When Cl<sub>8</sub>In<sub>2</sub>Pb<sub>3</sub> (C2/m) is calculated with r2SCAN+rVV10, the m<sub>h</sub>* at 16° from [101] is 0.48 m₀, the m<sub>h</sub>* at 20° from [10−1] is 0.87 m₀ and the hole eff. mass (b direction) is 2.1 m₀. When Fe<sub>2</sub>Si (Cmcm) is calculated with DFT-r2SCAN, the D(E<sub>F</sub>) is 0.68 per eV per atom. When Ru<sub>4</sub>ZnZr<sub>3</sub> (R-3m) is calculated with DFT-r2SCAN, the formation energy from the elements is -0.58 eV per atom. When Ce<sub>3</sub>InS<sub>6</sub> (P2<sub>1</sub>2<sub>1</sub>2) is calculated with DFT-r2SCAN, the absolute difference between majority- and minority-spin VBM energies is 0.24 eV and the opposite-spin conduction band edge above the CBM is 0.05 eV.